Computed values

- ScF<sub>3</sub>(s) (space group Pm-3m), etch reaction ScF3(s) + 2 CF3COOH(g) → ScF(CF3COO)2(g) + 2 HF(g): rev-vdW-DF2//r2SCAN+rVV10 (remark: only r2SCAN+rVV10 has a lab check's verdict) overall ΔE per removed atom 2.94 eV
- (110) facet of MgF<sub>2</sub>, reaction Mg* + 2 F* + 2 THF(g) → Mg vacancy + MgF2(THF)2(g) at a top Mg atom (originally bonded to 5 F), in-plane supercell area: 1.58 nm2: RPBE//r2SCAN+rVV10 (remark: not checked against measurements) overall ΔE per removed atom 2.72 eV
- (001) facet of SnF<sub>4</sub>, reaction Sn* + 4 F* + 3 HCOOH(g) → Sn vacancy + SnF(HCOO)3(g) + 3 HF(g) at a top Sn atom (originally bonded to 6 F), in-plane supercell area: 1.65 nm2: RPBE//r2SCAN+rVV10 (remark: r2SCAN+rVV10 missed its lab check on which materials etch) overall ΔE per removed atom 1.56 eV
- LaF<sub>3</sub>(s) (space group P-3c1), etch reaction LaF3(s) + 3 iPrOH(g) → La(OiPr)3(g) + 3 HF(g): HSE06-D3(BJ)//r2SCAN+rVV10 (remark: only r2SCAN+rVV10 has a lab check's verdict) overall ΔE per removed atom 6.17 eV
- (111)-oriented β-PbF<sub>2</sub> surface, reaction Pb* + 2 F* + 2 H(Me2amd)(g) → Pb vacancy + Pb(Me2amd)2(g) + 2 HF(g) (Me2amd = N,N'-dimethylacetamidinate) at a top Pb atom (originally bonded to 7 F), in-plane supercell area: 1.35 nm2: HSE06-D3(BJ)//r2SCAN+rVV10 (remark: r2SCAN+rVV10 missed its lab check on which materials etch; may include a rearrangement of the surface; the vacancy's form may be peculiar to r2SCAN+rVV10) overall ΔE per removed atom 3.58 eV
- clean Y<sub>2</sub>O<sub>3</sub>(111) surface of the bixbyite phase, reaction Y* + 3 HCl(g) + N2H4(g) → Y vacancy holding 3 H + YCl3(N2H4)(g) at a top Y atom (originally bonded to 5 O), in-plane supercell area: 1.94 nm2: r2SCAN+rVV10 (remark: not checked against measurements) overall ΔE per removed atom -1.76 eV
- ZnF<sub>2</sub>(110) with an extra ZnF<sub>2</sub> formula unit, reaction Zn* + 2 F* + CH3OH(g) → ZnF(OCH3)(g) + HF(g) at the added Zn atom (originally bonded to 5 F), in-plane supercell area: 1.65 nm2: RPBE//r2SCAN+rVV10 (remark: r2SCAN+rVV10 missed its lab check on which materials etch) overall ΔE per removed atom 1.11 eV
- MgO(s) (space group Fm-3m), etch reaction MgO(s) + 2 HCl(g) + CH3CN(g) → MgCl2(CH3CN)(g) + H2O(g): ωB97M-V//r2SCAN+rVV10 (remark: only r2SCAN+rVV10 has a lab check's verdict) overall ΔE per removed atom 0.39 eV
- (10-14) facet of MnCl<sub>2</sub>, reaction Mn* + 2 Cl* + dmpe(g) → Mn vacancy + MnCl2(dmpe)(g) (dmpe = 1,2-bis(dimethylphosphino)ethane) at a top Mn atom (originally bonded to 5 Cl), in-plane supercell area: 1.58 nm2: RPBE//r2SCAN+rVV10 (remark: not checked against measurements) overall ΔE per removed atom -0.26 eV
- CuCl<sub>2</sub>(s) (space group C2/m), etch reaction CuCl2(s) + NH3(g) → CuCl(NH2)(g) + HCl(g): rev-vdW-DF2//r2SCAN+rVV10 (remark: only r2SCAN+rVV10 has a lab check's verdict) overall ΔE per removed atom 1.99 eV
- α-AlF<sub>3</sub> (11-20), reaction Al* + 3 F* + 2 NH3(g) → Al vacancy + AlF3(NH3)2(g) at a top Al atom (originally bonded to 5 F), in-plane supercell area: 1.39 nm2: RPBE//r2SCAN+rVV10 (remark: not checked against measurements) overall ΔE per removed atom 0.12 eV
- HfF<sub>4</sub>(100) with an extra HfF<sub>4</sub> formula unit, reaction Hf* + 4 F* + 2 HNMe2(g) → HfF2(NMe2)2(g) + 2 HF(g) at the added Hf atom (originally bonded to 6 F), in-plane supercell area: 1.52 nm2: ωB97M-V//r2SCAN+rVV10 (remark: r2SCAN+rVV10 missed its lab check on which materials etch) overall ΔE per removed atom 4.41 eV
- fluorinated monoclinic HfO2(-111), with 18.3 F per nm², reaction Hf* + 4 F* + 4 CF3COOH(g) → Hf vacancy + Hf(CF3COO)4(g) + 4 HF(g) at a top Hf atom (originally bonded to 6 F; already out on the surface, 6.3 Å from its lattice site), in a rebuilt form of the surface, 1.31 nm² cell: ωB97M-V//r2SCAN+rVV10 (remark: r2SCAN+rVV10 missed its lab check on which materials etch; the surface has many rebuilt forms, and lower ones may exist; the surface is metastable, as it has a lower form) overall ΔE per removed atom 3.12 eV
- NiF2(110), reaction Ni* + 2 F* + Si(CH3)3(OCH3)(g) → Ni vacancy + NiF(OCH3)(g) + SiF(CH3)3(g) at a top Ni atom (originally bonded to 5 F), 1.20 nm² cell: r2SCAN+rVV10 (remark: this method missed its lab check on which materials etch) overall ΔE per removed atom 5.13 eV
- five-coordinate site of FeF<sub>3</sub>(01-12), reaction Fe* + 3 F* + 3 CH4(g) → Fe vacancy + Fe(CH3)3(g) + 3 HF(g) at a top Fe atom (originally bonded to 5 F), in-plane supercell area: 1.33 nm2: rev-vdW-DF2//r2SCAN+rVV10 (remark: r2SCAN+rVV10 missed its lab check on which materials etch) overall ΔE per removed atom 7.99 eV
- α-PdCl<sub>2</sub> (110), reaction Pd* + 2 Cl* + H2(g) → Pd vacancy + PdHCl(g) + HCl(g) at a top Pd atom (originally bonded to 4 Cl), in-plane supercell area: 1.55 nm2: rev-vdW-DF2//r2SCAN+rVV10 (remark: r2SCAN+rVV10 missed its lab check on which materials etch) overall ΔE per removed atom 4.73 eV